DFT results

PBEsol gives SrTiF<sub>6</sub> (Fm-3m) (remark: without LO-TO splitting) a highest phonon wavenumber at q = 0 (without LO–TO splitting) of 631 cm-1.

MACE-MPA-0 (machine-learned potential) gives Y<sub>2</sub>ScTe<sub>2</sub> (P4/mbm) (remark: without LO-TO splitting) a highest phonon wavenumber at q = 0 (without LO–TO splitting) of 185 cm-1.